Within r²SCAN, Ge<sub>Al</sub> in Fe<sub>3</sub>Al (triiron aluminide) (Fm-3m, no. 225) (substitution level 1/8) is found to have a substitutional energy of 0.44 eV.

Within r2SCAN+D3(BJ), Te<sub>Ta</sub> (site 2 of 2) in 6R-tantalum(IV) selenide (substitution level 1/8) is found to have a cell length a of 3.535 angstrom, a lattice constant c of 37.93 angstrom, a mean distance between the dopant and its 6 nearest neighbours of 2.771 angstrom and a per-atom volume change ΔV/V<sub>0</sub> of 4.202 %.

Within r2SCAN+D3(BJ)-ATM, the (100) ZrSnS<sub>4</sub> surface (P2<sub>1</sub>, no. 4) (slab thickness = 6.2 Å) is found to have an ionization energy of 6.93 eV.

Within r²SCAN, the (110) CrRh<sub>2</sub>Te<sub>4</sub> surface (C2/m, no. 12) (slab thickness = 7.5 Å) is found to have a magnetic moment per atom of 0.57 μ_B/atom.

Within GAM, SrPt<sub>2</sub>Zn<sub>4</sub> (P4<sub>2</sub>/mnm, no. 136) (remark: doubtful: it includes the strain energy of another functional's geometry) is found to have an enthalpy of formation of -0.31 eV per atom.

A neutral Cu vacancy (8-fold site) in AgCu2Al (P4mm) (32-atom cell) was studied in PBEsol, where its electronic density of states near the Fermi level (within about 0.4 eV) equals 0.285 states/eV per atom.

Ta<sub>4</sub>Mo<sub>3</sub> (R-3m, no. 166) was studied in HSE06 (remark: doubtful: it includes the strain energy of another functional's geometry), where its enthalpy of formation equals -0.20 eV per atom.

Neutral Va<sub>N</sub> (next to 4 Hf, 1 Nb and 1 V) in Hf<sub>2</sub>NbVN<sub>4</sub> (Cm, no. 8) (periodic cell with 32 atoms) was studied in r²SCAN, where its electronic density of states near the Fermi level (within about 0.4 eV) equals 0.290 states/eV per atom.

Within N12, the (100) surface of Nb2Fe (I4/mmm) (7.8 Å film) is found to have an electronic density of states near the Fermi level (within about 0.2 eV) of 1.396 states/eV per atom, a spin polarisation of the electronic states near the Fermi level of -8.81 % and a largest local spin magnetic moment μ<sub>spin</sub> of 1.888 Bohr magnetons.

Neutral Va<sub>Al</sub> (next to 4 N) in Ga<sub>3</sub>Al<sub>3</sub>N<sub>5</sub>P (Cm, no. 8) (periodic cell with 36 atoms) was studied in r²SCAN, where its mean radial shift ⟨Δr⟩ of the defect's first neighbours (negative if inward) equals 0.254 angstrom and its maximum host-atom displacement equals 0.296 angstrom.

the (001) Sc<sub>2</sub>InN<sub>3</sub> surface (Cmcm, no. 63) (slab thickness = 4.5 Å) was studied in HSEsol, where its theoretical direct band gap equals 2.492 eV.

Within PBEsol, Co<sub>Rh</sub> in Ir<sub>2</sub>RhGa<sub>4</sub> (I4/mmm, no. 139) (substitution level 1/4) is found to have an electronic density of states near the Fermi level (within about 0.4 eV) of 0.445 states/eV per atom.